At the r2SCAN shifted to the HSE06 gap level, Cu2(OH)3Cl (space group P21/c) shows a n(589 nm) at 29° from c of 1.82, an index of refraction along b at a wavelength of 589 nm of 1.88 and a real part of the refractive index at 589 nm with the electric field 56° off the a axis of 1.90. Experiment gives it a refractive index of 1.842 (clinoatacamite, at 589 nm, least principal value).
According to r2SCAN shifted to the HSE06 gap, sodium copper gold phosphide (Na4CuAuP2) (space group C2/m, #12) has a refractive index for 589 nm light polarised parallel to the c-axis of 1.57, an index of refraction along b at a wavelength of 589 nm of 2.76 and a refractive index along the a axis at 589 nm of 3.59.
According to r2SCAN+U shifted to the HSE06 gap, Li3Cr3TiO8 (space group R-3m) has a n(E ⊥ c) at 589 nm of 2.17 and a refractive index for 589 nm light polarised parallel to the c-axis of 1.95.
According to r2SCAN+U shifted to the HSE06 gap, CoFeP4O12 (space group C2/c, #15) has a n (λ = 589 nm, E nearly ⊥ bc) of 1.64, an index of refraction along b at a wavelength of 589 nm of 1.65 and a n(589 nm) at 8° from c of 1.67.